| crystal | symmetry | system | method | remark | frequency of resonant phonon scattering [THz] |
|---|---|---|---|---|---|
| 3C-silicon carbide | F-43m | Pb_Si center, neutral | HSE06 (partly with r2SCAN force constants) + T-matrix | not checked against measurements; from a small supercell, whose images affect the defect strongly | 3.4 |